r2SCAN+rVV10 gives a two-dimensional crystal of C1 I1 Y1 (space group C2/m) (2L) a N(E) within ~0.2 eV of E$_F$ of 0.293 states/eV per atom.
PBEsol gives B2 NiMn a cell length a of 2.868 Å, a volumetric mass density of 7.998 g/cm^3, a mean nearest-neighbour distance of 2.484 Å and a shortest interatomic distance d$_{min}$ of 2.484 Å. In the lab, it shows a = 2.97 Å (β, cubic, powder, precipitate isolated from aged Fe-Ni-Mn martensite, X-ray diffraction).
AM05 gives a neutral Se vacancy (site 1 of 3) in Mg4TeSe3 (space group R3m) (under -3% of biaxial strain in the (0001) plane (on the ordered crystal's own axes), 32-atom cell, from the pure elements) an E$_{form}$ of 3.9 eV.
LDA gives a (010) slab of Mg4 Se1 Te3 (space group Cm) (11.3 Å slab) an ionization potential of 6.0 eV.